Simulation summary

* amorphous indium-zinc oxide (1:2 In:Zn), O atom (bonded to 1 In and 3 Zn; 3.58 Å from the defect) at an O vacancy holding one H (charge +1; as H on metal; the missing O was bonded to 1 In and 3 Zn; nearest metals Zn at 1.9 Å, Zn at 2.0 Å, In at 2.3 Å, Zn at 2.6 Å and Zn at 3.4 Å): r2SCAN (remark: not checked against measurements; a learned potential made the glass; without the cell's charged background, about 0.2 eV higher per unit of positive charge; with the core hole its sign may differ) initial-state O 1s binding-energy shift (relative to its element's mean in the defect-free film) 0.00 eV, initial-state O 1s binding-energy shift (relative to the same atom without the defect) -0.07 eV
* amorphous Ga-Zn oxide (Ga:Zn = 2:1), O atom (bonded to 2 Ga and 1 Zn; 3.20 Å from the defect) (the higher in shift of 2 such) at an O vacancy (charge +2; the missing O was bonded to 3 Ga; nearest metals Ga at 1.9 Å, Ga at 1.9 Å, Ga at 2.1 Å, Ga at 3.2 Å and Zn at 3.5 Å): r2SCAN (remark: not checked against measurements; a learned potential made the glass; includes a lasting rearrangement of the glass; without the cell's charged background, about 0.2 eV higher per unit of positive charge; with the core hole its sign may differ) initial-state O 1s binding-energy shift (relative to its element's mean in the defect-free film) 0.51 eV, initial-state O 1s binding-energy shift (relative to the same atom without the defect) 0.40 eV
* amorphous indium-zinc oxide (2:1 In:Zn), O atom (bonded to 2 In and 2 Zn; 2.90 Å from the defect) at interstitial H (charge +1; as a hydroxyl; nearest metals In at 2.6 Å, In at 2.6 Å, In at 2.6 Å, In at 2.7 Å and Zn at 2.8 Å): r2SCAN (remark: not checked against measurements; a learned potential made the glass; includes a lasting rearrangement of the glass; without the cell's charged background, about 0.2 eV higher per unit of positive charge; with the core hole its sign may differ) initial-state O 1s binding-energy shift (relative to its element's mean in the defect-free film) 0.48 eV, initial-state O 1s binding-energy shift (relative to the same atom without the defect) 0.61 eV
* amorphous In-Ga oxide (In:Ga = 2:1), O atom (neighbours In at 2.12 Å (which has 5 O), In at 2.13 Å (5 O), Ga at 2.20 Å (5 O), In at 2.38 Å (6 O); 2.22 Å from the defect) at an O vacancy (charge +2; the missing O was bonded to 4 In; nearest metals In at 2.2 Å, In at 2.3 Å, In at 2.3 Å, In at 2.5 Å and In at 3.6 Å): r2SCAN (remark: not checked against measurements; a learned potential made the glass; without the cell's charged background, about 0.2 eV higher per unit of positive charge; with the core hole its sign may differ) initial-state O 1s binding-energy shift (relative to its element's mean in the defect-free film) 0.27 eV, initial-state O 1s binding-energy shift (relative to the same atom without the defect) 0.83 eV
* a-InGaZnO (In:Ga:Zn = 5:1:6), O atom (bonded to 1 In, 1 Ga and 1 Zn; 3.04 Å from the defect) at an O vacancy with one H 2.1 Å away (charge -1; as H on metal; the missing O was bonded to 2 In and 2 Zn; the metals nearest to the vacant site are In at 1.4 Å, Zn at 2.2 Å, Zn at 2.6 Å, Zn at 2.7 Å and In at 2.7 Å): r2SCAN (remark: not checked against measurements; a learned potential made the glass; the structure isn't a minimum in HSE06; it may ionize in a larger cell; metals trap two of the electrons, and in HSE06 such forms are almost never as stable as charge +1; without the cell's charged background, about 0.2 eV higher per unit of positive charge; with the core hole its sign may differ) initial-state O 1s binding-energy shift (relative to its element's mean in the defect-free film) 0.09 eV, initial-state O 1s binding-energy shift (relative to the same atom without the defect) 0.18 eV
* a-InGaZnO (In:Ga:Zn = 2:3:1), O atom (bonded to 2 In and 1 Ga; 3.02 Å from the defect) at an O vacancy holding one H (charge -1; as H on metal; the missing O was bonded to 1 In, 1 Ga and 1 Zn; nearest metals In at 1.8 Å, Zn at 2.1 Å, Ga at 2.3 Å, In at 3.2 Å and In at 3.3 Å): r2SCAN (remark: not checked against measurements; a learned potential made the glass; it may ionize in a larger cell; metals trap two of the electrons, and in HSE06 such forms are almost never as stable as charge +1; includes a lasting rearrangement of the glass; without the cell's charged background, about 0.2 eV higher per unit of positive charge; with the core hole its sign may differ) initial-state O 1s binding-energy shift (relative to its element's mean in the defect-free film) -0.06 eV, initial-state O 1s binding-energy shift (relative to the same atom without the defect) -0.10 eV
* amorphous Ga2O3, O atom (bonded to 3 Ga; 3.46 Å from the defect) (the lower in shift of 2 such) at interstitial H (charge +1; as a hydroxyl; nearest metals Ga at 2.3 Å, Ga at 2.3 Å, Ga at 2.5 Å, Ga at 2.5 Å and Ga at 3.1 Å): r2SCAN (remark: not checked against measurements; a learned potential made the glass; without the cell's charged background, about 0.2 eV higher per unit of positive charge; with the core hole its sign may differ) initial-state O 1s binding-energy shift (relative to its element's mean in the defect-free film) -0.30 eV, initial-state O 1s binding-energy shift (relative to the same atom without the defect) 0.18 eV
* amorphous In-Ga-Zn oxide (In:Ga:Zn = 3:2:1), O atom (bonded to 1 In, 1 Ga and 2 Zn; 3.51 Å from the defect) at interstitial H (charge -1; as a hydroxyl; nearest metals Zn at 2.4 Å, Zn at 2.6 Å, Ga at 2.7 Å, In at 2.7 Å and In at 3.0 Å): r2SCAN (remark: not checked against measurements; a learned potential made the glass; metals trap two of the electrons, and in HSE06 such forms are almost never as stable as charge +1; includes a lasting rearrangement of the glass; without the cell's charged background, about 0.2 eV higher per unit of positive charge; with the core hole its sign may differ) initial-state O 1s binding-energy shift (relative to its element's mean in the defect-free film) -0.02 eV, initial-state O 1s binding-energy shift (relative to the same atom without the defect) -0.23 eV
* a-InGaZnO (In:Ga:Zn = 5:1:3), O atom (bonded to 2 In, 1 Ga and 1 Zn; 3.73 Å from the defect) at interstitial H (charge -1; as a hydroxyl; nearest metals In at 2.5 Å, In at 2.6 Å, In at 2.6 Å, Ga at 2.7 Å and Zn at 3.0 Å): r2SCAN (remark: not checked against measurements; a learned potential made the glass; it may ionize in a larger cell; metals trap two of the electrons, and in HSE06 such forms are almost never as stable as charge +1; without the cell's charged background, about 0.2 eV higher per unit of positive charge; with the core hole its sign may differ) initial-state O 1s binding-energy shift (relative to its element's mean in the defect-free film) 0.12 eV, initial-state O 1s binding-energy shift (relative to the same atom without the defect) 0.10 eV
* amorphous gallium-zinc oxide (1:5 Ga:Zn), O atom (bonded to 4 Zn; 3.09 Å from the defect) at interstitial H (charge +1; as a hydroxyl; nearest metals Zn at 2.4 Å, Zn at 2.5 Å, Zn at 2.5 Å, Zn at 2.6 Å and Zn at 2.6 Å): r2SCAN (remark: not checked against measurements; a learned potential made the glass; without the cell's charged background, about 0.2 eV higher per unit of positive charge; with the core hole its sign may differ) initial-state O 1s binding-energy shift (relative to its element's mean in the defect-free film) -0.36 eV, initial-state O 1s binding-energy shift (relative to the same atom without the defect) 0.08 eV
* amorphous gallium-zinc oxide (5:1 Ga:Zn), O atom (neighbours Ga at 1.88 Å (which has 4 O), Ga at 1.90 Å (5 O), Ga at 1.91 Å (4 O); 2.16 Å from the defect) at an O vacancy (charge +2; the missing O was bonded to 2 Ga and 1 Zn; nearest metals Ga at 2.1 Å, Ga at 2.5 Å, Zn at 2.6 Å, Ga at 2.9 Å and Ga at 3.3 Å): r2SCAN (remark: not checked against measurements; a learned potential made the glass; includes a lasting rearrangement of the glass; without the cell's charged background, about 0.2 eV higher per unit of positive charge; with the core hole its sign may differ) initial-state O 1s binding-energy shift (relative to its element's mean in the defect-free film) 0.88 eV, initial-state O 1s binding-energy shift (relative to the same atom without the defect) 0.98 eV
* a-InGaZnO (In:Ga:Zn = 1:3:6), O atom (bonded to 2 Ga and 1 Zn; 2.87 Å from the defect) at an O vacancy holding one H (charge +1; as H on metal; the missing O was bonded to 2 Ga and 2 Zn; nearest metals Zn at 1.8 Å, Ga at 1.9 Å, Ga at 2.4 Å, Zn at 2.4 Å and Ga at 3.5 Å): r2SCAN (remark: not checked against measurements; a learned potential made the glass; without the cell's charged background, about 0.2 eV higher per unit of positive charge; with the core hole its sign may differ) initial-state O 1s binding-energy shift (relative to its element's mean in the defect-free film) 0.59 eV, initial-state O 1s binding-energy shift (relative to the same atom without the defect) 0.09 eV